When triclinic Zr15ReO32 (#1) is calculated with r²SCAN, the ρ_calc is 6.34 g/cm³, the energy relative to competing phases is 46 meV per atom and the atomisation energy per atom is 7.39 eV/atom.

When orthorhombic Sm2Pd5Cu5 (#65) is calculated with r2SCAN, harmonic, the lowest zone-center optical phonon frequency from r2SCAN (imaginary modes shown as negative) is -47 cm^-1, the highest Γ-point phonon frequency without LO-TO splitting (r2SCAN) is 308 cm^-1, the lowest cell-doubling phonon frequency (r2SCAN, negative if imaginary) is -46 cm^-1, the frequency of the most unstable phonon mode from r2SCAN (negative, or 0 if all modes are stable) is -47 cm^-1 and the maximum phonon energy ħω_max (r²SCAN) is 308 cm^-1.

We ran band alignment in G0W0 (on r2SCAN's bands) on a (100) slab of zircon (ZrSiO4) and found that its quasiparticle ionisation energy (IE) from G_0W_0 is 9.60 eV and its E_vac − E_CBM (G0W0, most stable face) is 2.26 eV.

We ran HSE on Zn4O3S (I-42m) and found that its calculated lowest direct bandgap is 2.35 eV.